Simulation summary

| formula | symmetry | case | method | remark | result | lab value |
|---|---|---|---|---|---|---|
| WIrO4 | P21/c | (001)-oriented surface, slab thickness = 5.2 Å | DFT-PBE | - | workfunction 5.75 eV | - |
| MnP-type WP | - | (100)-oriented surface, slab thickness = 5.8 Å | SevenNet-0 (machine-learned potential) | - | E_surf 1.87 J m⁻² | - |
| MgGeO2 | P21/m | - | SevenNet-l3i5 (machine-learned potential) | doubtful: it relaxed to a cell whose proportions differ from the given one's by over 8% | frequency of the highest optical mode at Γ in the computed cell 599.0 cm^-1 | - |
| Hf2TiSnS8 | Cm | sheet, 1 layer | PET-MAD-S 1.6+D3(BJ) (machine-learned potential) | - | heat of formation -1.40 eV per atom | - |
| ordered Ga0.25Al0.75N | Pm | scandium on the aluminum site (site 2 of 6), site fraction 1/12 | DFT-PBEsol | - | unit cell dimension a 5.061 Å; cell length b 3.156 Å; c-axis lattice parameter 10.93 Å; ⟨d⟩ from the doped site to its 4 NNs 2.042 Å; per-atom volume change ΔV/V_0 2.043 % | - |
| CaPdPb | P-62m | - | SCAN | - | density of electronic states g(E) within roughly 0.4 eV on either side of the Fermi level 0.422 states/eV per atom | - |
| CuPt-ordered GaP0.5As0.5 | - | - | DFT-r2SCAN | - | theoretical lowest direct bandgap 1.514 eV | GaP0.5As0.5 (alloy, F-43m): smallest direct gap 2.04 eV (polycrystal, 1e+17 carriers per cm³, 300 K, electroreflectance) |
| LiCuCl2 | P3m1 | - | DFT-PBE | - | incompressibility 34 GPa | - |
| ordered TaAs0.5P0.5 | Imm2 | (010)-oriented surface, slab thickness = 8.4 Å | DFT (LDA) | - | mean nearest-neighbour distance 2.493 Å; distance between the top and bottom atomic planes of the slab 6.975 Å; separation of the closest pair of atoms 2.427 Å | - |
| MgZr2O5 | Cmcm | (001)-oriented surface, slab thickness = 5.2 Å | HSE06@PBE | - | theoretical lowest direct bandgap 5.342 eV | - |
| Li5Al4 | P-3m1 | (11-20)-oriented surface, slab thickness = 4.5 Å | DFT-PBE | - | mean nearest-neighbour distance 2.665 Å; distance between the top and bottom atomic planes of the slab 3.372 Å; separation of the closest pair of atoms 2.619 Å | - |
| B3 AlP | - | - | PBEsol+D3(BJ) | - | direction-averaged optical dielectric constant 8.292; long-wavelength index of refraction (isotropic average) 2.880; refractive index difference n_e − n_o 0.000 | electronic permittivity 7.54, refractive index 3.03 (near the band-gap wavelength) |
| beta-Ge3N4 | P63/m | (0001) surface, 7.7 Å film | PBE0@PBE | - | electron affinity (EA) 4.36 eV | - |
| tetragonal LaC2 | I4/mmm | Ba substituting for La, 1 in 8 | DFT-PBEsol | - | density of electronic states g(E) within roughly 0.4 eV on either side of the Fermi level 0.309 states/eV per atom | - |
| MgZn2S3 | - | slab cut parallel to the (010) plane, film thickness ~12 Å, {110}-oriented with respect to the parent cubic axes, Se in place of the outermost S | PBE+D3(BJ) | - | electron affinity (EA) 3.30 eV | - |
| CuSn4 | Ccce | - | DFT-PBE | doubtful: it includes the strain energy of another functional's geometry | heat of formation 0.04 eV per atom | - |
| Ag3In | - | slab cut parallel to the (111) plane, thickness ~10 Å, Li replacing the outermost Ag atoms | DFT-PBE | - | theoretical band gap 0.00 eV | - |
| TiSnO4 | I-4m2 | (100) surface, 5.7 Å film | SevenNet-0 (machine-learned potential) | - | E_surf 0.61 J m⁻² | - |
| MnP2GeSe6 | C2 | - | DFT (LDA) | - | m_e* 1.94 mₑ | - |
| β-Sn3N4 | - | - | DFT-PBE | doubtful: the gap is so narrow that the bands may be inverted | m_e* 0.10 mₑ | - |
| ordered WS0.25Se1.75 | P3m1 | iron on the tungsten site (site 1 of 4), site fraction 1/12 | MACE-MPA-0+D3(BJ) (machine-learned potential) | - | energy of substitution 1.31 eV | - |
| Hg3ZnS2Te2 | Cm | - | Stillinger-Weber (force field) | - | volume 27.6 Å³ per atom | - |
| Cu3Au-type HfRh3 | - | zirconium on the hafnium site, site fraction 1/8 | DFT-PBE | - | density of electronic states g(E) within roughly 0.4 eV on either side of the Fermi level 0.907 states/eV per atom | - |
| ordered PdSi0.5Ge0.5 | Pmc21 | (010)-oriented surface, slab thickness = 6.2 Å | DFT-r2SCAN | - | workfunction 4.27 eV | - |